{"compound": "Ti6InGe", "space_group": "P-6m2", "method": "DFT-LDA", "formation energy [eV/atom]": -0.3}
{"compound": "HfSiCSn", "space_group": "R3m", "method": "HSE", "formation energy [eV/atom]": 0.6}
{"compound": "MgAgZn2", "space_group": "P4/mmm", "method": "vdW-DF-cx", "volume [Å³/atom]": 16}
{"compound": "wolframite-type nickel molybdate", "system": "-1.2% uniaxial deformation along [100]", "method": "PET-OMat-S (machine-learned potential)", "remark": "not the ground state", "energy relative to the unstrained cell [meV/atom]": 0.732, "uniaxial stress, positive in tension [GPa]": -1.799}